First-principles data

hydroxylated α-cristobalite SiO$_2$(101) (single silanols, 4.9 OH/nm²), band of the bend of OH bonded to Ge (the higher in wavenumber of 2 such; one mode per cell) at the reacting site after the step Ge-O-H* + HfCl4 → Ge-O-HfCl3* + HCl (earlier: GeCl4 binds at O-H and loses Cl as HCl, then H2O replaces the grafted group's Cl with OH, releasing HCl (three times)), 1.6 nm² cell by r²SCAN+rVV10 (remark: such values missed their lab check in r2SCAN+rVV10; the product may have lower forms) → harmonic wavenumber 1261 cm-1